DFT results

## Li2Cd3GeTe3Se2S (P1)
an optimally tuned hybrid (PBE-based, with a spin-orbit correction) results
calculated excess of the least direct gap over the band gap, by the optimally tuned hybrid: 0.01 eV

## copper gallium fluoride CuGa2F7 (C2/c)
an optimally tuned hybrid (PBE-based, with a spin-orbit correction) results
calculated excess of the least direct gap over the band gap, by the optimally tuned hybrid: 0.00 eV